DFT results

the reaction SiF3CH3* → SiF2CH3* + F* on Si-terminated NbSi2(10-12); rev-vdW-DF2; silicon-fluorine distance in the activated complex (bond being broken) 1.77 angstrom; modulus of the imaginary harmonic frequency of the transition structure on a rigid slab 78 1/cm; net adsorbate charge at the transition state from Bader analysis -0.33 e; change in forward activation energy on including zero-point energy -0.03 eV